DFT results

CuNbO3 [C2/m, No. 12] by r2SCAN+rVV10 → magnetic moment per atom 0.0 Bohr magnetons per atom
YCuSn2 [P4/nmm, No. 129] by DFT-r2SCAN → magnetic moment per atom 0.0 Bohr magnetons per atom
PrFe4B4 [P42/n], (120) surface by DFT-r2SCAN → surface energy 2.1 J/m^2
Pb7Ti8GeO32 [Fmm2, No. 42] by DFT-HSE06 → formation energy -1.9 eV atom⁻¹
AgHg2InTe4 [I-42m] by HSE06+D3 → formation energy -0.2 eV atom⁻¹
BaZn2O3 [Cmc21, No. 36] by DFT-HSE06 → minimum vertical separation between the two lowest conduction bands near the CBM (HSE06, up to 5 eV) 1.54 eV
Ti5Si3B [P63/mcm] by DFT-r2SCAN → magnetic moment per atom 0.0 Bohr magnetons per atom
KNaSe [P4/nmm, No. 129] by DFT-HSE06 → calculated bandgap energy 3.1 eV